Computed values

Within PET-OMAD-S (machine-learned potential), the (100) surface of LaRu2P2 (space group I4/mmm) (8.1 Å film) is found to have a surface energy of 1.65 J/m2. tetragonal Ag$_2$IBr(100) (space group P4/nmm, #129) (8.6 Å thin film) was studied in HSE06@PBE, where its calculated band gap equals 2.43 eV. orthorhombic InGa$_3$P$_3$As (space group Amm2, #38) was studied in PET-MAD-S 1.6 (machine-learned potential), where its energy of mixing from In4P3As and Ga4P3As in the Amm2 structure equals 38.81 meV/atom. A substitutional Pb impurity at the Sb site ($\mathrm{Pb_{Sb}}$) in hexagonal La$_5$Sb$_3$ (space group P6$_3$/mcm, #193) (1 in every 12 substituted) was studied in r2SCAN, where its lattice constant a equals 9.598 Å, its lattice constant c equals 6.694 Å, its mean distance from the doped site to its 11 nearest neighbours equals 3.545 Å and its change in volume per atom equals 0.516 %.